First-principles data

When an unsupported (110) nanosheet comprising 8 cationic layers of m-Hf0.5Zr0.5O2 (P21/c) (Hf and Zr in alternate planes, in-plane lattice relaxed, with areas as cut, bare) is calculated with r2SCAN on r2SCAN+rVV10 geometries (remark: not checked against measurements), the surface formation energy (mean of both faces) is 1.53 J m-2, the excess energy over the monoclinic bulk crystal (space group P21/c) is 457.7 meV per cation, the bulk energy of the parent phase with respect to monoclinic P21/c bulk is 0.3 meV per cation and the magnitude of the vacuum potential step across the slab is 0.02 eV.
When a vacuum-separated HfO2 (011) slab containing 7 cation planes and constructed from the antipolar orthorhombic structure (space group Pbca) (indexed on a 10.0 × 5.2 × 5.0 Å cell, bare) is calculated with one-shot HSE06 on r2SCAN+rVV10 orbitals and geometries (remark: not checked against measurements), the surface formation energy (mean of both faces) is 1.76 J m-2, the excess energy over the monoclinic bulk crystal (space group P21/c) is 625.2 meV per cation and the bulk energy of the parent phase with respect to monoclinic P21/c bulk is 56.9 meV per cation.
We ran PBEsol on r2SCAN+rVV10 geometries on a free-standing (112) film of 8 cation layers cut from tetragonal (P42/nmc) ZrO2 (indexed on a 3.6 × 3.6 × 5.2 Å cell, with 3 × (O added as a peroxide) on each face per 37 Å² cell) (remark: not checked against measurements) and found that its surface formation energy (mean of both faces, relative to the crystal and free O2 at 0 K) is 1.83 J m-2, its energy with respect to the bulk monoclinic (P21/c) phase and isolated O2 at 0 K is 606.4 meV per cation, its bulk energy of the parent phase with respect to monoclinic P21/c bulk is 78.7 meV per cation, its ΔE_rxn for bare film + O2 → surface peroxide, per O added (negative if exothermic) is 0.184 eV and its magnitude of the vacuum potential step across the slab is 0.00 eV.
We ran one-shot HSE06 on r2SCAN+rVV10 orbitals and geometries on a substrate-free ultrathin film of anatase-type TiO2 (parent space group I41/amd, (001) orientation, 6 cation layers) (2×2 cell, with 1 × (3 O replaced by 2 N) on each face per 57 Å² cell) (remark: not checked against measurements) and found that its surface formation energy (mean of both faces, relative to the crystal and free NH3 and H2O at 0 K) is 2.27 J m-2, its total energy change from the clean film per replacement of 3 O by 2 N, with NH3 uptake and H2O release (exothermic if negative) is 4.230 eV and its ΔIP vs. bare film (bulk VBM reference, mean of both surfaces) is 0.06 eV.